crystal & system & theory & remark & surface ionization energy at the positive end of the polarization [eV] & ionisation energy at the polarisation's negative face [eV] & χ (P⁺ surface) [eV] & EA of the negatively polarized surface [eV] & calculated band gap (counting any surface states) [eV] \\
\hline
a free-standing (001) film of 6 cation layers cut from polar orthorhombic (Pca21) Hf0.5Zr0.5O2 & polar axis c, Hf and Zr in alternate planes, 1×2 cell, with 2 × (OH⁻ added on the positive face and H⁺ added on the negative face), doped with 1 N for O and 1 F for O per 53 Å² cell, dopants in the outermost cation layer at the polarization's positive face & r2SCAN+rVV10 & not checked against measurements; includes a lasting rearrangement of the host; sensitive to the arrangement of H; the k-mesh can miss a band edge & 6.35 & 5.91 & 2.25 & 1.81 & 4.10 \\
unsupported (011) nanosheet comprising 8 cationic layers of orthorhombic Pca21-ZrO$_2$ & polar c axis, -3% in-plane biaxial strain, unpassivated & one-shot HSE06 on r2SCAN+rVV10 orbitals and geometries & not checked against measurements; it may have no barrier to the lower form; only metastable; the k-mesh can miss a band edge & 5.82 & 7.10 & 2.77 & 4.05 & 3.05 \\